DFT results

[r2SCAN+rVV10] CrGaSe₃ in #11, nanosheet, 2L: total magnetic moment per atom = 0.60 μB per atom